Simulation summary

tetragonal ordered Mg0.5Zn0.5Se in P-4m2, #115, tin substitutional on selenium, an ordered alloy by HSE06 hybrid DFT (remark: this charge state isn't settled) → Sn–Zn nearest-neighbour bond length for charge +1 2.58 Å, tin displacement from the lattice site in the +1 charge state 0.58 Å, Sn–Zn nearest-neighbour bond length for charge 0 2.55 Å, tin displacement from the lattice site in the 0 charge state 0.33 Å